crystal & space group & system & method & remark & result \\
\hline
Ca₆FeCrN₆ & P6̄ & - & r2SCAN meta-GGA & the magnetic order is undecided & maximum local magnetic moment 2.59 μ_B; magnetic polarization J 0.00 T \\
Zr₃Ru₂In₂ & I4/mmm & without spin polarization & r2SCAN meta-GGA & - & D_calc 8.43 g/cm³; atomisation energy per atom 5.38 eV/atom; electronic density of states at the Fermi level N(EF) 0.388 per eV per atom \\
CsW₂O₆ & Cmmm & - & r2SCAN meta-GGA & - & enthalpy of formation -2.32 eV/atom \\
Y3NiPd & R3 & interstitial H & r2SCAN meta-GGA & - & Eb of one added H atom 1.08 eV; effective volume of one added hydrogen atom 0.7 Å3; ΔM_tot of the cell on adding one H atom 1.15 μ_B \\
SrCaCo(PO4)2 & P-1 & - & r2SCAN+U & - & volume 12.6 Å³ per atom \\
bixbyite-type Zr₂ON₂ & Ibca & - & HSE06 hybrid DFT & - & calculated VBM–CBM gap 2.75 eV \\
VSi₂O₆ & P1̄ & - & HSE06 hybrid DFT & - & calculated Eg (direct) 2.90 eV \\
CaMnGeO₅ & C2/c & - & r2SCAN+U & - & D_calc 4.50 g/cm³; decomposition energy ΔEd (compound minus competing phases) 11 meV/atom \\
sodium metathioantimonite & P1 & - & r2SCAN meta-GGA & - & net spin moment 0.00 μB/atom \\
MoN₂H₂ & R3m & - & r2SCAN+rVV10 & - & net spin moment 0.00 μB/atom \\
Fr2O & P-3m1 & - & r2SCAN+rVV10 & - & calculated VBM–CBM gap 1.00 eV \\
ZrTa11Ge24 & C222 & dilute Zr solute & r2SCAN meta-GGA & - & enthalpy of solution of the dopant -1.67 eV; dopant solution energy at the solubility limit 0.37 eV; change in supercell volume induced by a single dopant atom 5.4 Å3; vacancy–solute binding energy Eb -0.05 eV \\
KLa₃S₂F₆ & P4mm & - & r2SCAN meta-GGA & - & shear modulus G 36 GPa; Young's modulus 92 GPa \\
La₃AsTe₃ & I4₁32 & - & r2SCAN+rVV10 & - & volume 36.8 Å³ per atom \\
BaLaMg₄Cu₁₈ & P6̄m2 & compare: mixture & DFT (PBEsol) & - & PBEsol band gap 0.00 eV \\
RaNiC₂ & P4/nmm & - & r2SCAN+rVV10 & - & volume 22.0 Å³ per atom \\
Li₆TlPb₈Cl₂₄ (1 0 0) & C2 & - & r2SCAN meta-GGA & - & surface energy γ 0.08 J m⁻² \\
ScNbGa & P4/nmm & - & r2SCAN meta-GGA & - & D_calc 5.93 g/cm³; decomposition energy ΔEd (compound minus competing phases) -3 meV/atom; atomisation energy per atom 4.91 eV/atom; electronic density of states at the Fermi level N(EF) 0.38 per eV per atom \\
MgZr₂O₅ & C2/c & - & HSE06 hybrid DFT & - & calculated VBM–CBM gap 5.89 eV \\
TlGa₃(BO₃)₄ & R3̄c & - & r2SCAN+rVV10 & - & volume 9.2 Å³ per atom \\
Ho₄IrAl & F4̄3m & - & r2SCAN meta-GGA & - & enthalpy of formation -0.63 eV/atom \\
Cs₂Li₃WAs₃Se & P2₁/c & - & r2SCAN meta-GGA & - & enthalpy of formation -0.80 eV/atom \\
Mg₈Bi₇ & P3̄m1 & - & r2SCAN+rVV10 & - & enthalpy of formation -0.21 eV/atom \\
ordered Mg₀.₅Hg₀.₅Te & P3m1 & - & r2SCAN+rVV10 & - & shear modulus G 13 GPa; Young's modulus 34 GPa \\